Calculated properties

| formula | symmetry | system | theory | remark | result |
|---|---|---|---|---|---|
| reaction Ir(acac)* + H* → Ir* + Hacac* on Si-terminated IrSi(011) (axes b < a < c) | - | Hacac: acetylacetone (enol), acac: acetylacetonate | optB88-vdW//rev-vdW-DF2 | this method puts whole depositions too far uphill | reaction energy relative to isolated adsorbed species, without coadsorbate interactions 0.62 eV |
| bare Ru(0001) | - | reaction TiI4 → TiI3* + I*, 1.01 nm² cell | RPBE//r2SCAN+rVV10 | not checked against measurements; other bonds change too | energy of the adsorbed products relative to the separated reactants -3.09 eV |
| one Cr atom on a free-standing InSe monolayer missing one Se atom from its upper face | - | - | RPBE on r2SCAN+rVV10 geometries | not checked against measurements | activation energy for penetration of the sheet from its lowest-energy site 1.57 eV |
| *Ni(CH2CHCH2)2 + *H → *Ni(CH2CHCH2) + *CH3CHCH2 on the mixed Al/Ni-terminated NiAl(110) surface | - | - | optB88-vdW//rev-vdW-DF2 | the same calculation in rev-vdW-DF2 missed its lab check | barrier height from the separately adsorbed reactants 0.60 eV |
| unpassivated (010)-oriented NiSi (Pnma axes, with b the smallest lattice constant) | - | reaction [C4H9S]* + HfCl4 → Cl* + [C4H9S]HfCl3 at a full inhibitor layer of butanethiol (bound by BuSH → C4H9S* + H*; 4.4 per nm²), less one molecule per cell,, A = 1.13 nm² per cell | rev-vdW-DF2//r2SCAN+rVV10 | not checked against measurements; from a constrained structure, not a true saddle; the reference layer relaxed to a lower form; the slab has a lower form | saddle-point energy relative to the isolated reactants -0.61 eV; energy barrier with respect to the adsorbed state 0.54 eV |
| loss of one O atom from adsorbed WOI4 to the W(110) surface, leaving WI4* and O* | - | - | rev-vdW-DF2 | this method missed its lab check; no saddle, as the path falls straight to the products; a reactant or product has no intact minimum; further bonds break past the saddle | E_max of the proposed path vs. gas-phase reactant -7.24 eV |
| CHC* adlayer on ε-TaN(10-11) (N termination) | - | in-plane cell area 1.12 nm² | RPBE//rev-vdW-DF2 | not checked against measurements; at best metastable in rev-vdW-DF2 | mean formation energy per adsorbate at 8.9 per nm², against CH4(g) and H2(g) 4.07 eV; mean formation energy per adsorbate at 10.7 per nm², against CH4(g) and H2(g) 4.28 eV |
| baddeleyite-type HfO2 | - | Ti interstitial, total magnetic moment 0 μB for q = +4 and 1 μB for q = +3 | HISS | - | mass-weighted lattice relaxation ΔQ between the +4 and +3 charge states 3.90 amu^½ Å; maximum atomic displacement between charge states +4 and +3 0.32 Å |
| gas-phase reaction TaF4(OEt) → TaF4(OH) + C2H4 | - | - | transition-state theory on ωB97M-V//PBE0-D3(BJ) | not checked against measurements | log10(k∞/s⁻¹) at 200 °C -11.1; log10(k∞/s⁻¹) at 300 °C -6.8; log10(k∞/s⁻¹) at 400 °C -3.7 |
| bond-breaking step CH3CH(CH3)OH* → CH3CH(CH2)OH* + hydrogen adatom on rhodium (111) with a preadsorbed PF3 density of 3.0 nm⁻² | - | in-plane cell area 1.01 nm² | harmonic transition-state theory on r2SCAN+rVV10//rev-vdW-DF2 | the same calculation in rev-vdW-DF2 missed its lab check on clean surfaces' barriers; any barrier to entering the layer is left out; the slab's lower magnetic state isn't used; may be too fast, as any rise to the separated fragments isn't counted | log10(reaction probability per collision from the gas) at 300 °C, site blocking by the layer ignored -0.4 |
| intermediate in the aqueous cleavage of the Si-O bond of Si(CH3)(OH)2-OSiH3 (a cluster model of a low-k organosilicate) by NH2OH (by its O) | - | 3 further explicit waters, etchant at 1 mol/L, associative path; at this point: adduct | B3LYP-D4/C-PCM | - | distance between the central Si and the leaving O 1.753 Å |
| diamond cubic Si | Fd-3m | Al at a substitutional site adjacent to Al at a substitutional site, most stable configuration of each charge state | HSE | - | relaxation volume of the defect with charge -1, electron chemical potential at the VBM 11.2 Å³; relaxation volume in charge state -1 with the Fermi level at the conduction band minimum 14.0 Å³; strain derivative of the defect formation energy, dE_f/dε, for biaxial tension in the (001) plane, q = -1, EF at the VBM -86 meV/%; strain sensitivity of the defect formation energy under [110] uniaxial tensile stress, signed minimum over orientations (q = -1, Fermi level at VBM) -66 meV/%; max. dE_f/dε over orientations (uniaxial stress ∥ [110], tensile ε > 0, q = -1, EF = E_VBM) -15 meV/% |